{"compound": "low-density a-InGaZnO4 (5.53 g/cm³) with interstitial H", "system": "charge: +1, geometry: hydroxyl, O–Ga: 2.03 Å, O–In: 2.08 Å, H to next O: 2.05 Å", "method": "DFT-r2SCAN", "remark": "a learned potential made the glass; this method's wavenumbers just missed their lab check", "harmonic O-H stretch wavenumber [cm-1]": 3466, "O-H bond length [Å]": 0.981, "Bader charge of H [e]": 0.61}
{"compound": "interstitial H in a non-crystalline In-Ga-Zn mixed oxide (In:Ga:Zn = 2:3:1 by moles of metal)", "system": "charge: +1, geometry: hydroxyl, O–Ga: 1.88 Å, O–In: 2.22 Å, H to next O: 2.08 Å", "method": "DFT-r2SCAN", "remark": "a learned potential made the glass; this method's wavenumbers just missed their lab check", "harmonic O-H stretch wavenumber [cm-1]": 3509, "O-H bond length [Å]": 0.978, "Bader charge of H [e]": 0.59}
{"compound": "H interstitial in amorphous In-Ga-O (In:Ga = 1:5)", "system": "charge: -1, geometry: hydroxyl, O–Ga: 1.98 Å, O–In: 2.23 Å, H to next O: 2.7 Å", "method": "DFT-r2SCAN", "remark": "a learned potential made the glass; this method's wavenumbers just missed their lab check", "harmonic O-H stretch wavenumber [cm-1]": 3765, "O-H bond length [Å]": 0.964, "Bader charge of H [e]": 0.56}
{"compound": "interstitial H in a non-crystalline In-Ga-Zn mixed oxide (In:Ga:Zn = 4:1:1 by moles of metal)", "system": "q = -1, hydroxyl site: O coordinated by In (2.16 Å), In (2.32 Å), In (2.48 Å), next O 1.89 Å away from H", "method": "DFT-r2SCAN", "remark": "a learned potential made the glass; this method's wavenumbers just missed their lab check", "harmonic O-H stretch wavenumber [cm-1]": 3366, "O-H bond length [Å]": 0.983, "Bader charge of H [e]": 0.58}
{"compound": "interstitial H in a non-crystalline In-Ga-Zn mixed oxide (In:Ga:Zn = 1:2:1 by moles of metal)", "system": "q = +1, H attached to an O that binds Ga at 1.90 Å and 1.97 Å, with the second-nearest O 2.24 Å from H", "method": "DFT-r2SCAN", "remark": "a learned potential made the glass; this method's wavenumbers just missed their lab check", "harmonic O-H stretch wavenumber [cm-1]": 3634, "O-H bond length [Å]": 0.971, "Bader charge of H [e]": 0.59}
{"compound": "interstitial H in amorphous In-Ga-Zn oxide (In:Ga:Zn = 3:2:1)", "system": "charge +1, as a hydroxyl whose O is bonded to Zn at 2.01 Å, Ga at 2.03 Å, Zn at 2.12 Å, with the next O 1.65 Å from H", "method": "DFT-r2SCAN", "remark": "a learned potential made the glass; this method's wavenumbers just missed their lab check", "harmonic O-H stretch wavenumber [cm-1]": 3120, "O-H bond length [Å]": 0.992, "Bader charge of H [e]": 0.59}
{"compound": "H interstitial in amorphous In-Zn-O (In:Zn = 1:1)", "system": "q = -1, hydroxyl site: O coordinated by Zn (2.04 Å), Zn (2.11 Å), Zn (2.14 Å), next O 2.02 Å away from H", "method": "DFT-r2SCAN", "remark": "a learned potential made the glass; this method's wavenumbers just missed their lab check", "harmonic O-H stretch wavenumber [cm-1]": 3557, "O-H bond length [Å]": 0.974, "Bader charge of H [e]": 0.59}
{"compound": "H interstitial in amorphous In-Ga-O (In:Ga = 1:1)", "system": "charge: +1, geometry: hydroxyl, O–Ga: 2.04 Å, O–In: 2.09 Å, H to next O: 1.73 Å", "method": "DFT-r2SCAN", "remark": "a learned potential made the glass; this method's wavenumbers just missed their lab check", "harmonic O-H stretch wavenumber [cm-1]": 3344, "O-H bond length [Å]": 0.982, "Bader charge of H [e]": 0.61}
{"compound": "interstitial H in a non-crystalline In-Ga-Zn mixed oxide (In:Ga:Zn = 3:1:2 by moles of metal)", "system": "charge: -1, geometry: hydroxyl, O–Ga: 1.94 Å, O–In: 2.26 Å, H to next O: 2.07 Å", "method": "DFT-r2SCAN", "remark": "a learned potential made the glass; this method's wavenumbers just missed their lab check", "harmonic O-H stretch wavenumber [cm-1]": 3559, "O-H bond length [Å]": 0.974, "Bader charge of H [e]": 0.59}
{"compound": "interstitial H in a non-crystalline In-Ga-Zn mixed oxide (In:Ga:Zn = 1:1:2 by moles of metal)", "system": "q = -1, hydroxyl site: O coordinated by Zn (2.01 Å), Zn (2.02 Å), Zn (2.03 Å), next O 1.99 Å away from H", "method": "DFT-r2SCAN", "remark": "a learned potential made the glass; this method's wavenumbers just missed their lab check", "harmonic O-H stretch wavenumber [cm-1]": 3331, "O-H bond length [Å]": 0.987, "Bader charge of H [e]": 0.61}
{"compound": "H interstitial in amorphous Ga-Zn-O (Ga:Zn = 5:1)", "system": "q = +1, H attached to an O that binds Ga at 1.88 Å and 2.00 Å, with the second-nearest O 1.75 Å from H", "method": "DFT-r2SCAN", "remark": "a learned potential made the glass; this method's wavenumbers just missed their lab check", "harmonic O-H stretch wavenumber [cm-1]": 3294, "O-H bond length [Å]": 0.986, "Bader charge of H [e]": 0.63}
{"compound": "interstitial H in amorphous In-Ga-Zn oxide (In:Ga:Zn = 5:1:6)", "system": "charge +1, as a hydroxyl whose O is bonded to Zn at 2.00 Å, In at 2.29 Å, In at 2.65 Å, with the next O 2.11 Å from H", "method": "DFT-r2SCAN", "remark": "a learned potential made the glass; this method's wavenumbers just missed their lab check", "harmonic O-H stretch wavenumber [cm-1]": 3604, "O-H bond length [Å]": 0.973, "Bader charge of H [e]": 0.57}
{"compound": "interstitial H in a non-crystalline In-Ga-Zn mixed oxide (In:Ga:Zn = 1:3:2 by moles of metal)", "system": "charge: -1, geometry: hydroxyl, O–Ga: 1.89 Å, O–Zn: 2.19 Å, H to next O: 2.2 Å", "method": "DFT-r2SCAN", "remark": "a learned potential made the glass; this method's wavenumbers just missed their lab check", "harmonic O-H stretch wavenumber [cm-1]": 3738, "O-H bond length [Å]": 0.966, "Bader charge of H [e]": 0.57}
{"compound": "interstitial H in a non-crystalline In-Ga-Zn mixed oxide (In:Ga:Zn = 4:2:3 by moles of metal)", "system": "charge +1, hydroxyl O bonded to Zn at 2.02 and 2.03 Å and In at 2.45 Å, next O at 2.06 Å from H", "method": "DFT-r2SCAN", "remark": "a learned potential made the glass; this method's wavenumbers just missed their lab check", "harmonic O-H stretch wavenumber [cm-1]": 3563, "O-H bond length [Å]": 0.973, "Bader charge of H [e]": 0.55}
{"compound": "interstitial H in amorphous In-Zn oxide (In:Zn = 1:3)", "system": "charge +1, as a hydroxyl whose O is bonded to Zn at 1.99 Å, Zn at 2.12 Å, In at 2.18 Å, with the next O 1.47 Å from H", "method": "DFT-r2SCAN", "remark": "a learned potential made the glass; this method's wavenumbers just missed their lab check", "harmonic O-H stretch wavenumber [cm-1]": 2669, "O-H bond length [Å]": 1.015, "Bader charge of H [e]": 0.62}
{"compound": "interstitial H in a non-crystalline In-Ga-Zn mixed oxide (In:Ga:Zn = 5:1:3 by moles of metal)", "system": "+1 charge, hydroxyl H on an O linked to Zn at 2.25 Å and In at 2.33, 2.48 Å, next O at 2.46 Å from H", "method": "DFT-r2SCAN", "remark": "a learned potential made the glass; this method's wavenumbers just missed their lab check", "harmonic O-H stretch wavenumber [cm-1]": 3705, "O-H bond length [Å]": 0.969, "Bader charge of H [e]": 0.56}